formula	symmetry	functional	bare Drude plasma energy [eV]	minimum Drude plasma frequency over polarization directions [eV]	lowest bulk plasmon energy [eV]	LSPR quality factor −ε′/ε″ (λ = 633 nm)	solar energy absorption of an opaque layer [%]	daylight transmission at 10 nm thickness [%]
Mg4Cu3Au	P4/mmm	r2SCAN meta-GGA	8.10	7.99	11.42	1.3	17	23